La6Lu3Ir in P6_3/mmc by r²SCAN => formation energy -0.20 eV/atom
Na6P4O10·4H2O in P-1 by r²SCAN => volume 11.2 Å³/atom
Au2InBSe4 in I222 by r²SCAN+rVV10 => magnetic moment 0.00 μB/atom
Na3CaCl3 in Pm-3m by HSE => calculated least direct gap 0.58 eV
Li2TiSiO5 in C2/c by HSE => calculated least direct gap 4.61 eV
La2Pd6Cu3Al8 in R-3m by GGA-PBE => density 6.97 g/cm³, cohesive energy 4.30 eV/atom, states at Fermi level 0.39 per eV per atom
Rb2Mn3Se4 in Cm by r²SCAN => density 4.38 g/cm³, energy above competing phases 32 meV/atom, cohesive energy 3.54 eV/atom
Li3YBr6 in C2/c by r²SCAN+rVV10 => formation energy -1.89 eV/atom